formula  case  method  remark  result
a-HfO<sub>2</sub> and a-SiO<sub>2</sub> between two TiN(001) electrodes (+1.7 O/nm²)  model's only O atom bonded to one Si and one Ti in the amorphous HfO2 in a stack  PBEsol on r2SCAN geometries  atoms' shifts narrowly missed their lab check; one small model of the interface; the shift's zero is unsure by a few tenths of an eV  initial-state O 1s binding-energy shift (relative to the mean line 3 to 5.5 Å from the metal in the amorphous HfO2) -0.88 eV
amorphous InGaZnO<sub>4</sub>  O atom (bonded to 1 Ga and 3 Zn; 3.62 Å from the defect) at interstitial H (charge +1; as a hydroxyl; nearest metals In at 2.4 Å, In at 2.7 Å, Zn at 2.8 Å, Ga at 2.8 Å and In at 2.9 Å)  r2SCAN meta-GGA  not checked against measurements; a learned potential made the glass; without the cell's charged background, about 0.2 eV higher per unit of positive charge; with the core hole its sign may differ  O 1s BE shift (initial state only) vs. mean O BE of the defect-free film 0.51 eV; O 1s binding energy shift without final-state effects, relative to the same atom in the absence of the defect 0.08 eV
In-Ga-O in the amorphous phase (In:Ga at. ratio 2:1)  O atom (bonded to 2 In and 1 Ga; to 3 In and 1 Ga without the defect; 2.19 Å from the defect) at interstitial H (charge -1; as a hydroxyl; nearest metals Ga at 2.4 Å, In at 2.6 Å, In at 2.6 Å, Ga at 2.8 Å and In at 2.9 Å)  r2SCAN meta-GGA  not checked against measurements; a learned potential made the glass; metals trap two of the electrons, and in HSE06 such forms are almost never as stable as charge +1; without the cell's charged background, about 0.2 eV higher per unit of positive charge; with the core hole its sign may differ  O 1s BE shift (initial state only) vs. mean O BE of the defect-free film 0.04 eV; O 1s binding energy shift without final-state effects, relative to the same atom in the absence of the defect 0.19 eV
a-In–Ga–Zn–O with cation ratio In:Ga:Zn = 5:1:3  O atom (neighbours Ga at 1.97 Å (which has 6 O), In at 2.10 Å (6 O), In at 2.11 Å (6 O), In at 2.40 Å (5 O)), sample 4, generated by quenching, no defect introduced  r2SCAN meta-GGA  not checked against measurements; a learned potential made the glass  O 1s BE shift (initial state only) vs. mean O BE of the defect-free film -0.23 eV
In-Zn-O in the amorphous phase (In:Zn at. ratio 1:3)  O atom (bonded to 3 In and 1 Zn; 2.47 Å from the defect) at interstitial H (charge -1; as a hydroxyl; nearest metals Zn at 2.4 Å, In at 2.5 Å, Zn at 2.6 Å, In at 2.6 Å and Zn at 2.8 Å)  r2SCAN meta-GGA  not checked against measurements; a learned potential made the glass; metals trap two of the electrons, and in HSE06 such forms are almost never as stable as charge +1; includes a lasting rearrangement of the glass; without the cell's charged background, about 0.2 eV higher per unit of positive charge; with the core hole its sign may differ  O 1s BE shift (initial state only) vs. mean O BE of the defect-free film -0.29 eV; O 1s binding energy shift without final-state effects, relative to the same atom in the absence of the defect -0.04 eV
a-In–Ga–Zn–O with cation ratio In:Ga:Zn = 1:3:2  O atom (bonded to 1 In, 2 Ga and 1 Zn; to 1 In and 2 Ga without the defect; 3.83 Å from the defect) at an O vacancy (charge +2; the missing O was bonded to 1 In, 1 Ga and 1 Zn; nearest metals In at 2.4 Å, Zn at 2.4 Å, Ga at 3.2 Å, Ga at 3.3 Å and In at 3.4 Å)  r2SCAN meta-GGA  not checked against measurements; a learned potential made the glass; includes a lasting rearrangement of the glass; without the cell's charged background, about 0.2 eV higher per unit of positive charge; with the core hole its sign may differ  O 1s BE shift (initial state only) vs. mean O BE of the defect-free film 0.28 eV; O 1s binding energy shift without final-state effects, relative to the same atom in the absence of the defect 0.61 eV
a-In–Ga–Zn–O with cation ratio In:Ga:Zn = 1:1:2  O atom (bonded to 1 In, 1 Ga and 2 Zn; 3.32 Å from the defect) at interstitial H (charge +1; as a hydroxyl; nearest metals Zn at 2.5 Å, Zn at 2.6 Å, In at 2.7 Å, In at 2.8 Å and Ga at 2.9 Å)  r2SCAN meta-GGA  not checked against measurements; a learned potential made the glass; includes a lasting rearrangement of the glass; without the cell's charged background, about 0.2 eV higher per unit of positive charge; with the core hole its sign may differ  O 1s BE shift (initial state only) vs. mean O BE of the defect-free film 0.05 eV; O 1s binding energy shift without final-state effects, relative to the same atom in the absence of the defect -0.03 eV
a-In–Ga–Zn–O with cation ratio In:Ga:Zn = 4:1:1  O atom (bonded to 2 In and 1 Ga; to 3 In and 1 Ga without the defect; 3.66 Å from the defect) at interstitial H (charge -1; as H on metal; nearest metals In at 1.9 Å, In at 2.1 Å, In at 2.9 Å, In at 3.0 Å and Zn at 3.4 Å)  r2SCAN meta-GGA  not checked against measurements; a learned potential made the glass; usually not the lowest form at this charge; without the cell's charged background, about 0.2 eV higher per unit of positive charge; with the core hole its sign may differ  O 1s BE shift (initial state only) vs. mean O BE of the defect-free film -0.46 eV; O 1s binding energy shift without final-state effects, relative to the same atom in the absence of the defect -0.49 eV
amorphous Ga-Zn oxide (Ga:Zn = 1:5)  O atom (bonded to 1 Ga and 2 Zn; 3.85 Å from the defect) at interstitial H (charge +1; as a hydroxyl; nearest metals Ga at 2.3 Å, Zn at 2.6 Å, Ga at 2.7 Å, Zn at 2.9 Å and Zn at 3.1 Å)  r2SCAN meta-GGA  not checked against measurements; a learned potential made the glass; without the cell's charged background, about 0.2 eV higher per unit of positive charge; with the core hole its sign may differ  O 1s BE shift (initial state only) vs. mean O BE of the defect-free film 0.26 eV; O 1s binding energy shift without final-state effects, relative to the same atom in the absence of the defect 0.65 eV
amorphous In-Zn oxide (In:Zn = 1:1)  O atom (bonded to 3 In; 2.71 Å from the defect) at an O vacancy holding one H (charge +1; as H on metal; the missing O was bonded to 1 In and 3 Zn; nearest metals Zn at 1.9 Å, Zn at 2.0 Å, Zn at 2.1 Å, Zn at 2.7 Å and In at 3.0 Å)  r2SCAN meta-GGA  not checked against measurements; a learned potential made the glass; includes a lasting rearrangement of the glass; without the cell's charged background, about 0.2 eV higher per unit of positive charge; with the core hole its sign may differ  O 1s BE shift (initial state only) vs. mean O BE of the defect-free film -0.07 eV; O 1s binding energy shift without final-state effects, relative to the same atom in the absence of the defect -0.21 eV
amorphous In-Ga-Zn oxide (In:Ga:Zn = 2:1:1)  O atom (bonded to 1 In, 1 Ga and 2 Zn; 3.13 Å from the defect) at an O vacancy holding one H (charge -1; as H on metal; the missing O was bonded to 2 In and 2 Zn; nearest metals Zn at 1.5 Å, In at 2.1 Å, In at 2.2 Å, Zn at 2.4 Å and In at 3.4 Å)  r2SCAN meta-GGA  not checked against measurements; a learned potential made the glass; it may ionize in a larger cell; metals trap two of the electrons, and in HSE06 such forms are almost never as stable as charge +1; without the cell's charged background, about 0.2 eV higher per unit of positive charge; with the core hole its sign may differ  O 1s BE shift (initial state only) vs. mean O BE of the defect-free film 0.16 eV; O 1s binding energy shift without final-state effects, relative to the same atom in the absence of the defect 0.34 eV
a-In–Ga–Zn–O with cation ratio In:Ga:Zn = 2:2:1  O atom (bonded to 1 In, 2 Ga and 1 Zn; 3.23 Å from the defect) at interstitial H (charge -1; as H on metal; nearest metals In at 1.9 Å, In at 2.0 Å, In at 2.2 Å, Zn at 2.9 Å and Ga at 3.2 Å)  r2SCAN meta-GGA  not checked against measurements; a learned potential made the glass; usually not the lowest form at this charge; without the cell's charged background, about 0.2 eV higher per unit of positive charge; with the core hole its sign may differ  O 1s BE shift (initial state only) vs. mean O BE of the defect-free film -0.15 eV; O 1s binding energy shift without final-state effects, relative to the same atom in the absence of the defect -0.06 eV